DFT results

Formula; Symmetry; Case; Functional; Remark; Result
Ba2SnTiO6; P4/mmm; -; DFT (PBE); doubtful: it includes the strain energy of another functional's geometry; formation energy -2.61 eV per atom
Mg4HfTiO8; C2/m; neutral missing oxygen atom (next to 1 Hf and 3 Mg), 28-atom supercell, elemental reference states; DFT (PBEsol); -; defect formation enthalpy ΔHf 6.46 eV
BaNb3O6; R3m; tantalum at the niobium position, substitution level 1/9; DFT (PBEsol); -; "lattice constant a 12.15 angstrom; length of lattice vector c 2.854 angstrom; ⟨d⟩ from the doped site to its 6 NNs 2.080 angstrom; atomic volume change ΔΩ/Ω0 0.056 %"
willemite-II silicon nitride; -; neutral missing nitrogen atom, 28-atom simulation cell, Si-rich chemical potentials; DFT-LDA; doubtful: it includes the strain energy of another functional's geometry; defect formation enthalpy ΔHf 3.51 eV
Ta6C5Si; C2/m; (100) surface, 9.7 Å film; DFT (PBE); -; surface energy 3.13 J/m^2
BaAl2TiO6; R-3; nickel at the aluminum position, substitution level 1/8; DFT (PBE); -; "net μ_spin per cell 0.999 μB; maximum local spin moment 0.734 μB"
In3BN4; P-43m; -; PET-MAD-S 1.6 (machine-learned potential); -; volume per atom 12.4 A^3/atom
MnCo2Ge; Fm-3m; (110) surface, 4.0 Å film; DFT (PBEsol); -; E_vac − EF 4.63 eV